r²SCANh gives Ti10SiO22 [C2] (remark: without LO-TO splitting) a top optical phonon of 1007 cm-1. r²SCAN+U predicts that La3BeTiS7 [P63] (remark: without LO-TO splitting) has a top optical phonon of 542 cm-1.